Computed values

Calculations on Ni interstitial migration in α-BeO (path: the lowest for long-range travel within one plane, charge 0) with r²SCAN (remark: a rival form or path lies close; not checked against measurements) yield an energy barrier to migration with the cell volume changed hydrostatically by -1.5% of 0.463 eV, an energy barrier to migration with the cell volume changed hydrostatically by +1.5% of 0.458 eV, a migration energy at -2% biaxial strain in the (001) plane of 0.480 eV, a migration energy at +2% biaxial strain in the (001) plane of 0.395 eV, a lowest migration barrier over all orientations with uniaxial stress along [100] giving -1% strain of 0.382 eV and a lowest migration barrier over all orientations with uniaxial stress along [100] giving +1% strain of 0.411 eV.
With r²SCAN+rVV10//rev-vdW-DF2, we obtain for the reaction Al(iPr-amd)Cl2* → AlCl2* + iPr-amd* on Al-terminated Ni2Al3(10-11) (iPr-amd: N,N'-diisopropylacetamidinate) (remark: this method puts whole depositions too far uphill) a ΔE of reaction with adsorbates at infinite separation of -0.33 eV.
With GGA-PBEsol, we obtain for rock salt-type ZnO:Na,Sc (25% Na, 25% Sc, relative to all cations) (stress-free, one quasi-random Zn24Na12Sc12O48 cell) (remark: the same calculation in HSE06 missed its lab check) a calculated bandgap energy (counting any defect levels) of 2.24 eV.
With r²SCAN on r²SCAN+rVV10 geometries, we obtain for a Cl atom (in Cl3Si; bonded to Si; one of 3 alike) of reacted SiCl4 (split into Cl3Si (on O) and Cl (on Al)) on hydroxylated α-Al2O3(1-102), with 4.1 terminal OH and 4.1 bridging OH per nm² (coverage 0.82 per nm²) (remark: other products may be lower) a ground-state q_Bader(Cl) of -0.72 e, a net Bader charge of the core-ionized chlorine atom, core-hole charge included of 0.04 e, a Bader electrons gained by the adsorbate upon core-hole creation (overestimates the charge transfer) of 0.11 and a spread of the Cl 2p3/2 initial-state shifts across like atoms (highest minus lowest) of 0.36 eV.
With HSE06 on r²SCAN geometries, we obtain for N_As at the As core of the 90° Shockley partial dislocation in GaAs [F-43m] (Burgers vector 1/6⟨112⟩, line along ⟨110⟩, glide plane (111), core structure: glide set, with the double-period reconstruction, one defect per 16.0 Å of line) (remark: the same calculation in r2SCAN missed its lab check in Si) a binding energy to the dislocation (positive = attractive) at a Fermi level 0.25 eV above the VBM of 0.92 eV and a binding energy to the dislocation (positive = attractive) at a Fermi level 1.11 eV above the VBM of 1.64 eV.
Calculations on AlN(0001), with three F for every four top Al atoms, after replacing 4.0 N per nm² by 3 F each (1.00 nm² cell) with HSE06//r²SCAN+rVV10 (remark: a rebuilt layer, which a real surface needn't reach; the polar slab has an unscreened field) yield a vacuum level offset between the modified and unmodified surfaces (modified minus unmodified), referenced to the bulk-like region of the slab of 0.44 eV.
With r²SCAN, we obtain for C on O's site in monoclinic ZrO2 [P21/c] (on the O site with 4 Zr neighbours at a mean 2.21 Å, net spin 1 μB at charge -1 and 0 μB at charge -2) (remark: one charge is never the lowest (negative U); such values missed their lab check) an E(q = -1, R_eq of q = -2) − E(q = -1, R_eq of q = -1) of 0.85 eV, a Huang–Rhys S of the final charge state -1 after a vertical transition at the geometry of charge state -2 of 19, an effective phonon frequency ħΩ for charge state -1 in the -1/-2 configuration coordinate diagram of 38 meV, an E(q = -2, R_eq of q = -1) − E(q = -2, R_eq of q = -2) of 0.87 eV, a Huang–Rhys S of the final charge state -2 after a vertical transition at the geometry of charge state -1 of 18 and an effective phonon frequency ħΩ for charge state -2 in the -1/-2 configuration coordinate diagram of 39 meV.
With ωB97X-D3(BJ), we obtain for the post-reactive complex in the gas-phase reaction of Ni(CH2CHCH2)2 with HI to give Ni(CH2CHCH2)I and CH3CHCH2 (singlet) an entropy difference ΔS vs. free reactants (298 K, 1 bar) of -122.9 J/(mol K) and a Hirshfeld partial charge summed over the first reactant's atoms of 0.24 e.
Calculations on an O atom (bonded to 2 Ga and 1 Zn; 3.90 Å from the defect) at interstitial H (charge -1; as a hydroxyl; nearest metals Ga at 2.4 Å, Ga at 2.6 Å, Ga at 2.9 Å, Zn at 3.0 Å and Ga at 3.1 Å) in amorphous Ga-Zn mixed oxide with a molar Ga-to-Zn ratio of 2:1 with HSE06 on r²SCAN geometries (remark: such values missed their lab check; a learned potential made the glass; metals trap two of the electrons; the sign means little, as η is near 1) yield a ¹⁷O quadrupole coupling constant (C_Q) of 5.54 MHz.
Calculations on the aqueous oxidation of the Si-P bond of SiH2(OH)-PH2 (a cluster model of phosphorus-doped silicon) by ClO⁻ (3 further explicit waters, etchant at 1 mol/L, an alternative to the lowest path found, one-step oxidation) with LC-ωPBE-D3(BJ)/SMD//B3LYP-D4 (remark: this method missed its lab check; only the oxidant's O transfer was searched, and its Cl transfer may be much faster) yield a ΔG‡(25 °C, largest rise from reactants or any earlier minimum) of 69.5 kJ mol⁻¹.
Calculations on the Sr-Si pair (Sr_Hf–Si_Hf) in m-HfO2 (charge -1, spin 1/2, about C1 symmetry) with r²SCAN on HSE06 geometries (remark: this charge is never the stable one) yield a net unpaired spin on all hafnium atoms combined of -0.02 electrons, a net unpaired spin on all oxygen atoms combined of 1.02 electrons, a net unpaired spin on all silicon atoms combined of 0.00 electrons and a net unpaired spin on all strontium atoms combined of 0.01 electrons.
With HSE06, we obtain for a defect pair of a vanadium-on-Si substitution and a P-on-C substitution in 4H-SiC [P63mc] (4H polytype, charge +1, spin 1/2, on the quasi-cubic site of C and the quasi-cubic site of Si, about Cs symmetry, nucleus: V with 4 C at 1.89 to 2.40 Å, 1 P at 2.31 Å and 1 Si at 2.63 Å, part of the defect and with the most spin) (remark: transition-metal guests' couplings missed their lab check; the orbital term is left out, and may be large) an A_iso(⁵¹V) of -92.1 MHz and an A_dip(⁵¹V) (A_∥ = A_iso + 2A_dip) of -88.6 MHz.
With r²SCAN+rVV10, we obtain for an O vacancy near the interface of amorphous Al2O3 on monolayer WSe2 (2.1 Å into the amorphous Al2O3 from interface 2, at a site bonded to 3 Al) (remark: one site in one model; not converged with the cell's size; a lower structure may be missing; the same calculation in HSE06 missed its lab check) an effective electron correlation energy, U_eff, of the defect in charge state +1 of -0.79 eV.
Calculations on the gas-phase abstraction Mo((CH3)3CN)2(N(CH3)2)2 + CH3 → Mo(CH3C(CH2)(CH3)N)((CH3)3CN)(N(CH3)2)2 + CH4 with ωB97X-D3(BJ) yield a distance between the newly bonded C and H atoms in the second product of 1.10 Å, a C–H Mayer bond order in the second product (new bond) of 1.00 and a Hirshfeld partial charge q(C) in the second product of -0.17 e.
With r²SCAN ΔSCF on r²SCAN+rVV10 geometries, we obtain for a W atom (in Cl5W; bonded to 5 Cl, and to Co and Si of the surface) of reacted WCl6 (split into Cl5W (on Co and Si) and Cl (on Si)) on Si-terminated bare CoSi2(111) surface (outermost trilayer Si-Co-Si) (coverage 0.91 per nm²) (remark: its lab check passed, but had no case like this; its calibration, in a metal, may not carry over; other products may be lower; less sure for a transition metal in a compound) a W 4f7/2 core-level binding energy (CLBE, Fermi-level reference, aligned to one measured peak) of 32.44 eV.
Calculations on polar orthorhombic (Pca21) Hf0.5Zr0.5O2 with Mg on 6.25% of the cation sites and compensating vacancies on 3.12% of the O sites ((111) film at +2% biaxial strain, one quasi-random Hf15Zr15Mg2O62 cell, uniform polarization reversal with the polar and spacer layers swapping roles) with LDA (remark: not checked against measurements) yield a ferroelectric switching barrier of 34.4 meV per formula unit, an energy offset of the reversed-polarization state from the starting state, without dopant migration of 34.1 meV per formula unit and a spontaneous polarization P_s (half the switched charge along c) of 40.4 μC/cm2.
With r²SCAN, we obtain for an additional C atom in a-Ti42C17N41 (in one cell, at the highest saddle of the easiest endless path, with nearby atoms N 2.03, Ti 2.05, Ti 2.08, Ti 2.10, Ti 2.21, N 2.27, Ti 2.30 Å away, without zero-point energy) (remark: not checked against measurements; the glass itself settled at a site, which makes this unsure; a most stable site has a host atom moved to another place, and a lower one may have been missed; an unconverged hop may be higher; exchange with the host's own atoms wasn't searched, and may be easier; for H in metallic glasses such barriers are mostly above the measured ones; a learned potential made the glass) a diffusivity activation energy (E_a) of 3.20 eV.
With ωB97X-D3(BJ), we obtain for the gas-phase protolysis BBr2NH2 + NH3 → BBr(NH2)2 + HBr a d(B–N) of the new bond in the first product of 1.41 Å, a Mayer bond order between the newly bonded B and N atoms in the first product of 1.47, a Hirshfeld atomic charge of boron in product 1 of 0.17 e, a distance between the newly bonded H and Br atoms in the second product of 1.42 Å and a H–Br Mayer bond order in the second product (new bond) of 0.99.
Calculations on a Ge dangling bond back-bonded to three Ge atoms near the GeO2/Ge(001) interface (0.9 Å into the Ge from interface 1, total charge 0, reaction: among the atoms of Ge• + NH3, a step that breaks Ge-Ge and N-H and forms Ge-H and Ge-N) with LC-ωPBE + transition-state theory with a kT/h prefactor (remark: one path at one site in one model; a more direct path may be much lower; an end point may not be fully relaxed; may include a change elsewhere in the stack; more than one step, with one saddle converged; not checked against measurements) yield a log10 of the ZPE-corrected forward rate constant in s⁻¹ at 125 °C of -12.1 and a log10 of the ZPE-corrected forward rate constant in s⁻¹ at 400 °C of -1.7.
With ωB97M-V/SMD//B3LYP-D4, we obtain for aqueous hydrolytic cleavage of the Si–Si bond of SiH3–SiH3 by water, a molecular cluster model of silicon (6 further explicit waters, in pure water, associative path) (remark: this method missed its lab check) a ΔE‡_elec(gas) contribution to ΔG‡ (25 °C) of 118.8 kJ mol⁻¹, a continuum solvation component of the Gibbs free energy barrier at 25 °C of -46.1 kJ mol⁻¹, a ZPE correction to the activation free energy at 25 °C of 3.5 kJ mol⁻¹, a thermal contribution to the activation enthalpy (excluding zero-point energy) at 25 °C of -2.6 kJ mol⁻¹ and an entropic contribution (−TΔS‡) to the Gibbs free energy of activation at 25 °C of 46.4 kJ mol⁻¹.
With harmonic transition-state theory on optB88-vdW//rev-vdW-DF2, we obtain for the reaction Cu(P(CH3)3)(acac)* → Cu(acac)* + P(CH3)3* on Al-terminated θ-CuAl2(001) precovered with 5.5 C2H5 per nm² (1.83 nm² cell, acac: acetylacetonate) (remark: the same calculation in rev-vdW-DF2 missed its lab check on clean surfaces' barriers; the surface itself rearranges; an adsorbed state may be short-lived; it may split as it lands; the layer rearranges into a higher form than its reference, and a lower one may exist; a lower path, on which other bonds change too, may exist; may be too fast, as any rise to the separated fragments isn't counted) a log10 of the forward rate constant in s⁻¹ at 200 °C of 1.8, a log10 of the forward rate constant in s⁻¹ at 300 °C of 3.0 and a log10 of the forward rate constant in s⁻¹ at 400 °C of 3.9.
Calculations on zinc blende ZnO with Na on 16.7% of the cation sites and B on 16.7% of the cation sites (stress-free, one quasi-random Zn32Na8B8O48 cell) with r²SCAN+rVV10 (remark: the same calculation in HSE06 missed its lab check) yield a calculated bandgap energy (counting any defect levels) of 1.33 eV.
With r²SCAN+rVV10, we obtain for an isolated palladium adatom supported on monolayer hexagonal BN a shortest adatom–N bond length at the global-minimum site of 2.12 Å, a height above the topmost atom of the clean surface at the most stable adsorption site of 2.16 Å, a Bader charge in the most favourable adsorption site of 0.05 e and a Hirshfeld spin moment (absolute value) of the adsorbed atom at its global-minimum adsorption site of 0.00 μB.
With r²SCAN ΔSCF, we obtain for an O atom (neighbours In at 2.15 Å (which has 6 O), In at 2.15 Å (6 O), In at 2.18 Å (5 O), In at 2.19 Å (5 O); 2.98 Å from the defect) at an O vacancy holding one H (charge +1; as H on metal; the missing O was bonded to 2 In and 2 Zn; nearest metals Zn at 2.0 Å, In at 2.3 Å, In at 2.3 Å, Zn at 3.0 Å and Zn at 3.1 Å) in amorphous In-Ga-Zn oxide (In:Ga:Zn = 2:1:3) (remark: not checked against measurements; a learned potential made the glass; without the cell's charged background, about 0.2 eV higher per unit of positive charge) a ΔE_B(O 1s) with respect to the pristine-film O average of 0.38 eV.